Simulation summary

Crystal & System & Functional & Remark & O 1s core-level shift (CLS) from the mean O binding energy in the pristine film [eV] \\
\hline
In-Ga-Zn oxide (amorphous, 2:3:1 metal atomic ratio) & O atom (neighbours Ga at 1.79 Å (which has 4 O), In at 2.11 Å (5 O), In at 2.14 Å (6 O); 3.22 Å from the defect) at an O vacancy with one H 2.5 Å away (charge -1; as H on metal; the missing O was bonded to 2 Ga and 1 Zn; the metals nearest to the vacant site are Ga at 1.4 Å, Zn at 1.6 Å, Ga at 2.9 Å, Ga at 3.4 Å and Zn at 3.4 Å) & LAK ΔSCF on r2SCAN geometries & not checked against measurements; a learned potential made the glass; metals trap two of the electrons, and in HSE06 such forms are almost never as stable as charge +1; without the cell's charged background, about 0.2 eV higher per unit of positive charge & -0.10 \\